r2SCAN meta-GGA predicts that the tungsten Σ19(116) boundary with Cl incorporated interstitially at position no. 1 has an excess volume of 0.739 Å and a specific resistance of 1.195 fΩ m².

r2SCAN meta-GGA predicts that a Ru (20-21) grain boundary with O at interstitial site 1, substitutional C at the loose site and substitutional S at the tight site has an excess volume of 1.50 Å and a specific resistance of 1.019 fΩ m².

r2SCAN meta-GGA predicts that a Σ3(112) grain boundary in Ir with F at interstitial site 1 has an excess volume of 0.795 Å and a specific resistance of 0.697 fΩ m².

r2SCAN meta-GGA gives a Σ13(134) grain boundary in Mo with O in hole 1 and O in hole 3 an excess volume of 0.622 Å and a specific resistance of 1.264 fΩ m².

r2SCAN meta-GGA gives a Σ19(331) grain boundary in Cu with O for its roomy atom and its tight atom taken out, in a 2-fold cell an excess volume of 0.427 Å and a specific resistance of 0.783 fΩ m².

r2SCAN meta-GGA predicts that Rh Σ11(113) GB + N (interstitial, site 1) has an excess volume of 0.580 Å and a specific resistance of 0.541 fΩ m².

r2SCAN meta-GGA predicts that a Σ5(210) grain boundary in Cu with a vacancy at the loose site and substitutional S at the tight site has an excess volume of 1.37 Å and a specific resistance of 0.852 fΩ m².

r2SCAN meta-GGA gives the rhodium Σ19(331) boundary with O incorporated interstitially at position no. 1 an excess volume of 0.641 Å and a specific resistance of 0.614 fΩ m².

r2SCAN meta-GGA predicts that the C-segregated Σ5(210) boundary in Cu (interstitial position 1) has an excess volume of 0.507 Å and a specific resistance of 0.635 fΩ m².

r2SCAN meta-GGA predicts that a (20-21) grain boundary in Ru with C in hole 3 has an excess volume of 0.286 Å and a specific resistance of 0.546 fΩ m².

r2SCAN meta-GGA gives Cu Σ9(114) GB + V_Cu (loose site) an excess volume of 0.723 Å and a specific resistance of 0.29 fΩ m².

r2SCAN meta-GGA gives a Σ13(134) CSL boundary in Mo decorated interstitially with O in void 1 and C in void 3 an excess volume of 0.520 Å and a specific resistance of 1.170 fΩ m².